DFT results

[a dielectric-dependent hybrid + spin-orbit coupling] β-Al0.5In0.25Ga1.25O3/β-Al1.25In0.5Ga0.25O3 on β-Al1.25In0.5Ga0.25O3(−201) (remark: this method failed a lab check: barrier for holes): valence band discontinuity ΔE_v (positive if higher in β-Al0.5In0.25Ga1.25O3) = 0.0720 eV
[a dielectric-dependent hybrid + spin-orbit coupling] interface of KNbO3 with BaTiO3 on PbHfO3(001): valence band discontinuity ΔE_v (positive if higher in KNbO3) = 0.0341 eV, computed E_g(KNbO3) = 2.68 eV, computed E_g(BaTiO3) = 3.01 eV
[a dielectric-dependent hybrid + spin-orbit coupling] interface of NaSbO3 with Ba0.5Sr0.5Ti0.25Ge0.75O3 on SrTiO3(001): valence band discontinuity ΔE_v (positive if higher in NaSbO3) = -1.02 eV, computed E_g(NaSbO3) = 3.31 eV, computed E_g(Ba0.5Sr0.5Ti0.25Ge0.75O3) = 3.74 eV
[HSE06 + spin-orbit coupling] interface of Zn0.9375Mg0.0625Se with In0.4375Al0.375Ga0.1875P on In0.75Ga0.25P(110): valence band discontinuity ΔE_v (positive if higher in Zn0.9375Mg0.0625Se) = -0.413 eV, computed E_g(Zn0.9375Mg0.0625Se) = 2.16 eV, computed E_g(In0.4375Al0.375Ga0.1875P) = 2.03 eV
[a dielectric-dependent hybrid + spin-orbit coupling] interface of β-Al0.25In0.25Ga1.5O3 with β-Al1.5Ga0.5O3 on β-Al0.5Ga1.5O3(−201) (remark: this method failed a lab check: barrier for holes): valence band discontinuity ΔE_v (positive if higher in β-Al0.25In0.25Ga1.5O3) = 0.541 eV
[a dielectric-dependent hybrid + spin-orbit coupling] interface of β-Al0.5In0.25Ga1.25O3 with β-Al1.5Ga0.5O3 on β-Al0.5Ga1.5O3(−201) (remark: this method failed a lab check: barrier for holes): valence band discontinuity ΔE_v (positive if higher in β-Al0.5In0.25Ga1.25O3) = 0.586 eV
[a dielectric-dependent hybrid + spin-orbit coupling] interface of β-Al0.75In0.25GaO3 with β-Al1.5In0.5O3 on β-Al0.75In0.25GaO3(010) (remark: this method failed a lab check: barrier for holes): valence band discontinuity ΔE_v (positive if higher in β-Al0.75In0.25GaO3) = 0.278 eV
[a dielectric-dependent hybrid + spin-orbit coupling] interface of β-Ga2O3 with β-AlGaO3 on β-Al0.5In0.25Ga1.25O3(010) (remark: this method failed a lab check: barrier for holes): valence band discontinuity ΔE_v (positive if higher in β-Ga2O3) = 0.0227 eV
[a dielectric-dependent hybrid + spin-orbit coupling] interface of β-AlGaO3 with β-Al1.5Ga0.5O3 on β-Al1.5Ga0.5O3(010) (remark: this method failed a lab check: barrier for holes): valence band discontinuity ΔE_v (positive if higher in β-AlGaO3) = 0.143 eV
[a dielectric-dependent hybrid + spin-orbit coupling] interface of AgTaO3 with NaSbO3 on SrTiO3(001): valence band discontinuity ΔE_v (positive if higher in AgTaO3) = 1.32 eV, computed E_g(AgTaO3) = 3.28 eV, computed E_g(NaSbO3) = 3.31 eV
[a dielectric-dependent hybrid + spin-orbit coupling] interface of NaSbO3 with BiAlO3 on NdGaO3(001): valence band discontinuity ΔE_v (positive if higher in NaSbO3) = -1.30 eV, computed E_g(NaSbO3) = 3.60 eV, computed E_g(BiAlO3) = 2.88 eV
[HSE06 + spin-orbit coupling] interface of Al0.125Ga0.875N with In0.375Ga0.625N on In0.125Ga0.875N(10−10) (remark: this method failed a lab check: barrier for holes): valence band discontinuity ΔE_v (positive if higher in Al0.125Ga0.875N) = -0.307 eV
[a dielectric-dependent hybrid + spin-orbit coupling] interface of LaGaO3 with NaSbO3 on LaAl0.5Ga0.5O3(001): valence band discontinuity ΔE_v (positive if higher in LaGaO3) = 0.742 eV, computed E_g(LaGaO3) = 6.04 eV, computed E_g(NaSbO3) = 3.76 eV
[a dielectric-dependent hybrid + spin-orbit coupling] interface of β-Al0.5In0.25Ga1.25O3 with β-AlIn0.5Ga0.5O3 on β-AlIn0.5Ga0.5O3(−201) (remark: this method failed a lab check: barrier for holes): valence band discontinuity ΔE_v (positive if higher in β-Al0.5In0.25Ga1.25O3) = -0.0105 eV
[a dielectric-dependent hybrid + spin-orbit coupling] interface of β-Al0.25Ga1.75O3 with β-AlIn0.25Ga0.75O3 on β-Al0.25Ga1.75O3(010) (remark: this method failed a lab check: barrier for holes): valence band discontinuity ΔE_v (positive if higher in β-Al0.25Ga1.75O3) = 0.128 eV
[HSE06 + spin-orbit coupling] interface of GaN with Al0.25Ga0.75N on AlN(0001) (remark: this method failed a lab check: barrier for holes): valence band discontinuity ΔE_v (positive if higher in GaN) = 0.234 eV
[a dielectric-dependent hybrid + spin-orbit coupling] interface of LaYO3 with BaZrO3 on LaYO3(001): valence band discontinuity ΔE_v (positive if higher in LaYO3) = 0.158 eV, computed E_g(LaYO3) = 6.86 eV, computed E_g(BaZrO3) = 5.10 eV
[HSE06 + spin-orbit coupling] interface of AlAs0.0625P0.9375 with Zn0.4375Mg0.5625S on AlAs0.0625P0.9375(110): valence band discontinuity ΔE_v (positive if higher in AlAs0.0625P0.9375) = 1.28 eV, computed E_g(AlAs0.0625P0.9375) = 2.21 eV, computed E_g(Zn0.4375Mg0.5625S) = 3.94 eV
[a dielectric-dependent hybrid + spin-orbit coupling] β-Al0.25In0.5Ga1.25O3/β-Al0.75In0.5Ga0.75O3 on β-Al0.75In0.5Ga0.75O3(−201) (remark: this method failed a lab check: barrier for holes): valence band discontinuity ΔE_v (positive if higher in β-Al0.25In0.5Ga1.25O3) = 0.0996 eV
[a dielectric-dependent hybrid + spin-orbit coupling] interface of PbTiO3 with CaSnO3 on AgNbO3(001): valence band discontinuity ΔE_v (positive if higher in PbTiO3) = 1.87 eV, computed E_g(PbTiO3) = 2.46 eV, computed E_g(CaSnO3) = 5.10 eV
[a dielectric-dependent hybrid + spin-orbit coupling] interface of β-Al0.5In0.25Ga1.25O3 with β-Al1.5Ga0.5O3 on β-AlGaO3(010) (remark: this method failed a lab check: barrier for holes): valence band discontinuity ΔE_v (positive if higher in β-Al0.5In0.25Ga1.25O3) = 0.290 eV
[a dielectric-dependent hybrid + spin-orbit coupling] interface of SrSn0.5Ti0.5O3 with SrSnO3 on Ba0.5Pb0.5TiO3(001): valence band discontinuity ΔE_v (positive if higher in SrSn0.5Ti0.5O3) = 0.432 eV, computed E_g(SrSn0.5Ti0.5O3) = 5.22 eV, computed E_g(SrSnO3) = 4.49 eV
[a dielectric-dependent hybrid + spin-orbit coupling] interface of PbTiO3 with SrZr0.5Sn0.5O3 on GdScO3(001): valence band discontinuity ΔE_v (positive if higher in PbTiO3) = 1.76 eV, computed E_g(PbTiO3) = 2.42 eV, computed E_g(SrZr0.5Sn0.5O3) = 6.88 eV
[a dielectric-dependent hybrid + spin-orbit coupling] interface of β-Al0.25In0.25Ga1.5O3 with β-Al1.5In0.25Ga0.25O3 on β-Ga2O3(001) (remark: this method failed a lab check: barrier for holes): valence band discontinuity ΔE_v (positive if higher in β-Al0.25In0.25Ga1.5O3) = 0.314 eV
[a dielectric-dependent hybrid + spin-orbit coupling] interface of BaHf0.25Ti0.75O3 with PbSnO3 on SrHfO3(001): valence band discontinuity ΔE_v (positive if higher in BaHf0.25Ti0.75O3) = -0.369 eV, computed E_g(BaHf0.25Ti0.75O3) = 3.35 eV, computed E_g(PbSnO3) = 3.03 eV
[a dielectric-dependent hybrid + spin-orbit coupling] interface of AgNbO3 with SrSnO3 on PrScO3(001): valence band discontinuity ΔE_v (positive if higher in AgNbO3) = 1.40 eV, computed E_g(AgNbO3) = 2.21 eV, computed E_g(SrSnO3) = 4.33 eV
[HSE06 + spin-orbit coupling] In0.9375Al0.0625As0.3125P0.6875/ZnSe0.25Te0.75 on InP(110): valence band discontinuity ΔE_v (positive if higher in In0.9375Al0.0625As0.3125P0.6875) = -0.152 eV, computed E_g(In0.9375Al0.0625As0.3125P0.6875) = 1.17 eV, computed E_g(ZnSe0.25Te0.75) = 1.89 eV
[HSE06 + spin-orbit coupling] interface of In0.4375Al0.5625P with Zn0.75Mg0.25S0.25Se0.75 on Ge(110): valence band discontinuity ΔE_v (positive if higher in In0.4375Al0.5625P) = 0.543 eV, computed E_g(In0.4375Al0.5625P) = 2.20 eV, computed E_g(Zn0.75Mg0.25S0.25Se0.75) = 2.71 eV
[HSE06 + spin-orbit coupling] interface of Al0.1875Ga0.8125N with In0.0625Al0.875Ga0.0625N on Al0.1875Ga0.8125N(0001) (remark: this method failed a lab check: barrier for holes): valence band discontinuity ΔE_v (positive if higher in Al0.1875Ga0.8125N) = 0.413 eV
[a dielectric-dependent hybrid + spin-orbit coupling] interface of AgNbO3 with NaSbO3 on Ba0.5Sr0.5TiO3(001): valence band discontinuity ΔE_v (positive if higher in AgNbO3) = 1.38 eV, computed E_g(AgNbO3) = 2.29 eV, computed E_g(NaSbO3) = 2.95 eV
[HSE06 + spin-orbit coupling] interface of In0.375Ga0.625As with In0.4375Al0.5625As0.5P0.5 on In0.375Ga0.625As(001): valence band discontinuity ΔE_v (positive if higher in In0.375Ga0.625As) = 0.470 eV, computed E_g(In0.375Ga0.625As) = 0.743 eV
[a dielectric-dependent hybrid + spin-orbit coupling] interface of PbTiO3 with NaSbO3 on LaGaO3(001): valence band discontinuity ΔE_v (positive if higher in PbTiO3) = 1.98 eV, computed E_g(PbTiO3) = 2.38 eV, computed E_g(NaSbO3) = 3.39 eV